First-principles data

PET-OMat-S (machine-learned potential) run on Zn2LiNaRb2Se4 [C222, no. 21] finished: volume = 26.7 Å³ per atom
SOGGA run on PbHgCuLiTe4 [I-4, no. 82] finished: volume = 31.1 Å³ per atom
PBEsol+SOC run on cubic triiron tetraoxide, under 20 GPa pressure (remark: doubtful: the run may have ended in a false, metastable or unconverged electronic or spin state) finished: largest spin moment on one atom = 3.234 μB [experiment: Fe3O4 (Fd-3m) at ambient pressure: ordered moment 3.82 μB (for Fe, A site, polarized neutron diffraction)]
r²SCAN run on Hf2GaC [P63/mmc] finished: lattice constant a = 3.280 Å, lattice constant c = 13.91 Å, density = 11.24 g/cm³, mean distance to the nearest neighbour = 2.432 Å